Computed values

Q: What does r2SCAN give for orthorhombic Pd₂SnBi (Pmmn)?
A: The density is 10.52 g/cm^3, the E_compound − E_competing phases is 13 meV atom⁻¹, the cohesive energy is 3.83 eV per atom and the electronic density of states at the Fermi level N(EF) is 0.47 per eV per atom.

Q: What does r2SCAN give for PdAuSb2 (P-3m1)?
A: The density is 10.20 g/cm^3, the E_compound − E_competing phases is 28 meV atom⁻¹, the cohesive energy is 3.37 eV per atom and the electronic density of states at the Fermi level N(EF) is 0.39 per eV per atom.

Task: estimate the r2SCAN result for tetragonal Mn₇GaN (P4mm).
Answer: density 6.40 g/cm^3, E_compound − E_competing phases 17 meV atom⁻¹, cohesive energy 3.59 eV per atom and electronic density of states at the Fermi level N(EF) 0.57 per eV per atom

Task: estimate the r2SCAN result for hexagonal La₃PdCu₅ (P6̄2m).
Answer: density 7.64 g/cm^3, E_compound − E_competing phases 106 meV atom⁻¹, cohesive energy 4.15 eV per atom and electronic density of states at the Fermi level N(EF) 0.58 per eV per atom

Task: estimate the r²SCAN+rVV10 result for Ag2CdSiTeSe3 (Cm).
Answer: density 5.63 g/cm^3, E_compound − E_competing phases 62 meV atom⁻¹ and cohesive energy 3.22 eV per atom

Task: estimate the rev-vdW-DF2 result for monoclinic Zr₇GeMo₁₆O₆₄ (C2/m).
Answer: density 3.88 g/cm^3 and E_compound − E_competing phases 24 meV atom⁻¹

Task: estimate the r2SCAN result for cubic Sc₃ZrBN₃ (Pm3̄m).
Answer: density 4.74 g/cm^3, E_compound − E_competing phases 323 meV atom⁻¹, cohesive energy 6.31 eV per atom and electronic density of states at the Fermi level N(EF) 0.36 per eV per atom

Task: estimate the r2SCAN result for orthorhombic TaWMo (Fmm2).
Answer: density 15.55 g/cm^3, E_compound − E_competing phases 83 meV atom⁻¹, cohesive energy 7.26 eV per atom and electronic density of states at the Fermi level N(EF) 0.45 per eV per atom

Task: estimate the r²SCAN+rVV10 result for Hg7Cd8MoSe8S8 (P1).
Answer: density 6.35 g/cm^3, E_compound − E_competing phases 142 meV atom⁻¹, cohesive energy 2.56 eV per atom and electronic density of states at the Fermi level N(EF) 0.08 per eV per atom

Task: estimate the r2SCAN result for hexagonal ErAgSn (P6₃mc).
Answer: density 9.40 g/cm^3, E_compound − E_competing phases -89 meV atom⁻¹ and electronic density of states at the Fermi level N(EF) 0.12 per eV per atom

Task: estimate the r²SCANh result for monoclinic Zn₁₅PdO₁₆ (Cm).
Answer: density 5.85 g/cm^3 and E_compound − E_competing phases 66 meV atom⁻¹

When Ba2GeS4 (orthorhombic, Pnma) is measured, the density is 4.185 g/cm³ (calculated from X-ray cell).
Q: What does r2SCAN give for monoclinic Ba₂GeS₄ (P2₁/m)?
A: The density is 4.02 g/cm^3, the E_compound − E_competing phases is -33 meV atom⁻¹ and the cohesive energy is 4.54 eV per atom.